DFT results

Compound	Space group	Case	Functional	Remark	γ_surf [J m⁻²]
(CO2)(SO2F2)	Cmm2	(100) surface	r2SCAN+rVV10	-	0.1
Ti3CuAu2	Pmma	(010) surface	DFT (PBEsol)	-	2.0
NaCaBiMoO6	P21	(001) surface	r2SCAN meta-GGA	-	0.4
(211) Ba3SrC6 surface	Pm	-	r2SCAN+rVV10	-	0.8
(0001) Al5Rh3O12 surface	R3	-	r2SCAN meta-GGA	may be polar	1.6
(11-22) Ca2Ta3N6 surface	P63/mcm	-	r2SCAN meta-GGA	perhaps lowered by a distortion	0.4
(21-31) MnAs2O6 surface	P-31m	-	r2SCAN+U	-	1.2
(100) HfTa3Si2 surface	Cmmm	-	r2SCAN meta-GGA	-	2.7
(021) K10NaLa9H2O18 surface	C2/m	-	r2SCAN meta-GGA	-	0.6
(0001) Ti3Au4N2 surface	P-3m1	-	DFT (PBEsol)	-	1.0
(100) IrCu2Zn surface	Cmcm	-	r2SCAN meta-GGA	-	1.8
RhPdZnIn	F-43m	(221) surface	r2SCAN+rVV10	-	1.7
(10-11) LaZn3As3 surface	R-3	-	r2SCAN meta-GGA	-	0.6
(210) Ca7CuZn8O16 surface	P21	-	r2SCAN meta-GGA	may be polar	1.1
(103) Ti2RuIr2Ge2 surface	I-42d	-	r2SCAN meta-GGA	may be polar	2.3
(011) MgCdZn3O5 surface	P21/c	-	r2SCAN meta-GGA	-	0.9
(001) Ta13Fe2 surface	Pnnm	-	r2SCAN meta-GGA	-	2.8
(111) CsGaF3 surface	Fm-3m	-	r2SCAN+rVV10	-	0.2
(21-31) La3Ga5GeO14 surface	P321	-	r2SCAN meta-GGA	-	1.2
Ni3Zn2Ge4	P-3m1	(01-11) surface, no spin	r2SCAN meta-GGA	-	1.1
(100) Li2Sn3Br8 surface	C2/m	-	r2SCAN meta-GGA	-	0.1
Li16Zn8Al16Se37S2	P1	(1-11) surface	r2SCAN+rVV10	-	0.7
Fe9Zn	R-3m	(11-20) surface	r2SCAN meta-GGA	-	2.3
(201) V3Si5As surface	C2	-	r2SCAN+rVV10	-	2.0
(100) Ba3SnS surface	Pnma	-	r2SCAN+rVV10	-	0.5
(011) Na2TeO3 surface	P21/c	-	r2SCAN+rVV10	-	0.4
(100) MgSc2O4 surface	Fd-3m	-	r2SCAN meta-GGA	-	1.3
LuSc2WRu4	P4/mmm	(310) surface	r2SCAN meta-GGA	-	2.5
(111) DyOF surface	F-43m	-	r2SCAN meta-GGA	may be polar	1.3
LaNi4B	P6/mmm	(10-10) surface, no spin	r2SCAN meta-GGA	-	1.8
(101) LaMg2Zn4 surface	I4/mmm	-	r2SCAN meta-GGA	perhaps lowered by a distortion	0.9
Bi2NiO4	P4/ncc	(001) surface, no spin	r2SCAN+U	-	0.5